DFT results

Crystal, Case, Functional, Mean electron mass [m_e]
ordered Zr₀.₅Ti₀.₅SnS₄, nanosheet, GGA-PBE, 1.04